Computed values

When Br diffusing interstitially in CuAl₂ in I4/mcm is calculated with PBEsol on rescaled r2SCAN geometries (remark: not checked against measurements; the small cell strains the interstitial, raising its energy; the small cell strains the saddle, raising its energy; the whole cell distorts at a saddle, so it may depend much on the cell's size; one hop wasn't confirmed by a DFT saddle, so a barrier may be higher), the classical migration barrier in the [001] direction (no zero-point correction) is 0.96 eV and the E_m along [001] (incl. r2SCAN ZPE) is 0.94 eV. We ran PBEsol ΔSCF on r2SCAN+rVV10 geometries on an Al atom (in C4H10Al; bonded to 2 C, and to 2 O of the surface) of reacted AlEt3 (split into C4H10Al (on O) and C2H5 (on Ga)) on bare amorphous InGaZnO₄ substrate (coverage 0.86 per nm²) (remark: not checked against measurements; one small patch, and a learned potential made the glass; other products may be lower) and found that its Al 2p3/2 binding energy shift with respect to Al bound to 3 C in gas-phase triethylaluminum is -0.82 eV. We ran DFT (LDA) on Mg and Ti co-doped wurtzite AlN (16.7% and 16.7% of cation sites, respectively) (stress-free, one quasi-random Al32Mg8Ti8N48 cell) (remark: the same calculation in r2SCAN+rVV10 missed its lab check) and found that its thickness coupling coefficient kt² is 14.4 %. When a free-standing (110) film of 12 cation layers cut from anatase (I41/amd) TiO2 (with 1 H2O taken up on each face per 25 Å² cell) is calculated with r2SCAN+rVV10 (remark: this method missed its lab check), the γ_surf (mean of both faces, relative to the crystal and free H2O at 0 K) is 0.49 J/m^2 and the ΔE per adsorbed H₂O with respect to the clean film (negative when adsorption is favored) is -1.637 eV.